Simulation summary

When wurtzite AlN with Mg on 25% of the cation sites and Hf on 25% of the cation sites, with the dopants confined to every second basal plane (stress-free, Al24Mg12Hf12N48 cell) is calculated with GGA-PBEsol (remark: the same calculation in r2SCAN+rVV10 missed its lab check), the k_t² is 19.1 %. When wz-GaN with a cation-site B concentration of 4.17% ((0001) film at -1% biaxial strain, one quasi-random Ga46B2N48 cell) is calculated with GGA-PBEsol (remark: not checked against measurements), the k_t² is 0.9 %. When wurtzite AlN with 16.7% Ca and 16.7% Zr on the cation sublattice ((0001) film at -2% biaxial strain, one quasi-random Al32Ca8Zr8N48 cell) is calculated with r²SCAN (remark: the same calculation in r2SCAN+rVV10 missed its lab check), the k_t² is 5.3 %. When wurtzite AlN with 25% Ca and 25% Zr on the cation sublattice (stress-free, one quasi-random Al24Ca12Zr12N48 cell) is calculated with HSE06 (remark: the same calculation in r2SCAN+rVV10 missed its lab check), the k_t² is 28.2 %. When wurtzite Al0.67Sc0.33N with Ca on 2.08% of the cation sites and O on 2.08% of the anion sites (stress-free, one quasi-random Al31Sc16CaN47O cell) is calculated with HSE06 (remark: the same calculation in r2SCAN+rVV10 missed its lab check), the k_t² is 24.3 %. When wz-Al0.67Sc0.33N with a cation-site In concentration of 2.08% (stress-free, one quasi-random Al31Sc16InN48 cell) is calculated with LDA (remark: the same calculation in r2SCAN+rVV10 missed its lab check), the k_t² is 25.7 %. We ran LDA on wurtzite AlN with 25% Mg and 12.5% Ta on the cation sublattice ((0001) film at 0% biaxial strain, one quasi-random Al30Mg12Ta6N48 cell) (remark: the same calculation in r2SCAN+rVV10 missed its lab check) and found that its k_t² is 19.0 %. When layer-ordered wurtzite ZnO with Mg on 25% of cation sites, filling one basal plane after the next adjacent one (stress-free, Zn36Mg12O48 cell) is calculated with r2SCAN+rVV10 (remark: not checked against measurements), the k_t² is 12.0 %. We ran r²SCAN on wz-GaN with a cation-site Nd concentration of 25% (stress-free, one quasi-random Ga36Nd12N48 cell) (remark: not checked against measurements) and found that its k_t² is 3.4 %. We ran GGA-PBEsol on wurtzite GaN with Mg on 16.7% of the cation sites and Hf on 16.7% of the cation sites ((0001) film at +2% biaxial strain, one quasi-random Ga32Mg8Hf8N48 cell) (remark: not checked against measurements) and found that its k_t² is 17.5 %. We ran r²SCAN on wurtzite GaN with 12.5% Zn and 4.17% W on the cation sublattice (stress-free, one quasi-random Ga40Zn6W2N48 cell) (remark: not checked against measurements) and found that its k_t² is 1.3 %. We ran GGA-PBEsol on wz-Al0.75Sc0.25N with a cation-site Ga concentration of 25% (stress-free, one quasi-random Al24Sc12Ga12N48 cell) (remark: the same calculation in r2SCAN+rVV10 missed its lab check) and found that its k_t² is 12.3 %. We ran HSE06 on Zn0.67Mg0.33O (wurtzite), Y content 4.17% of cation sites, compensating cation vacancies 2.08% of cation sites (stress-free, one quasi-random Zn29Mg16Y2O48 cell) (remark: not checked against measurements) and found that its k_t² is 14.8 %. We ran GGA-PBEsol on wurtzite AlN with Ca on 4.17% of the cation sites and Zr on 4.17% of the cation sites (stress-free, one quasi-random Al44Ca2Zr2N48 cell) (remark: the same calculation in r2SCAN+rVV10 missed its lab check) and found that its k_t² is 10.1 %. We ran GGA-PBEsol on wurtzite Al0.75Sc0.25N with Si on 8.33% of the cation sites and C on 8.33% of the anion sites (stress-free, one quasi-random Al32Sc12Si4C4N44 cell) (remark: the same calculation in r2SCAN+rVV10 missed its lab check) and found that its k_t² is 19.6 %. When GaN (wurtzite) ((0001) film at +1% biaxial strain) is calculated with r2SCAN+rVV10 (remark: not checked against measurements), the k_t² is 2.2 %. When wurtzite Al0.75Sc0.25N with Mg on 4.17% of the cation sites and Hf on 4.17% of the cation sites (stress-free, one quasi-random Al32Sc12Hf2Mg2N48 cell) is calculated with r2SCAN+rVV10 (remark: this method missed its lab check), the k_t² is 18.5 %. When w-Al0.67Sc0.33N:(Mg,O) with Mg substituting 8.33% of cations and O substituting 8.33% of anions (stress-free, one quasi-random Al28Sc16Mg4N44O4 cell) is calculated with LDA (remark: the same calculation in r2SCAN+rVV10 missed its lab check), the k_t² is 33.2 %. We ran GGA-PBEsol on nonstoichiometric wurtzite-type Zn0.67Mg0.33O in which 4.17% of the oxygen positions are left empty and uncompensated (stress-free, one quasi-random Zn32Mg16O46 cell) (remark: not checked against measurements) and found that its k_t² is 11.2 %. We ran r2SCAN+rVV10 on Al0.67Sc0.33N (wurtzite), Ge content 18.8% of cation sites, compensating cation vacancies 6.25% of cation sites (stress-free, one quasi-random Al20Sc16Ge9N48 cell) (remark: this method missed its lab check) and found that its k_t² is 18.8 %. When wurtzite AlN with B on 4.17% of the cation sites and Gd on 4.17% of the cation sites (stress-free, one quasi-random Al44B2Gd2N48 cell) is calculated with r2SCAN+rVV10 (remark: this method missed its lab check), the k_t² is 6.6 %. We ran r²SCAN on Sc-doped wurtzite GaN (41.7% of cations replaced), dopants in full columns along [0001] (stress-free, Ga28Sc20N48 cell) (remark: not checked against measurements) and found that its k_t² is 11.7 %. We ran r²SCAN on wz-AlN with a cation-site Sc concentration of 27.1% ((0001) film at +1% biaxial strain, one quasi-random Al35Sc13N48 cell) (remark: the same calculation in r2SCAN+rVV10 missed its lab check) and found that its k_t² is 20.1 %. When wz-Al0.67Sc0.33N with a cation-site La concentration of 16.7% ((0001) film at +2% biaxial strain, one quasi-random Al24Sc16La8N48 cell) is calculated with r²SCAN (remark: the same calculation in r2SCAN+rVV10 missed its lab check), the k_t² is 16.6 %.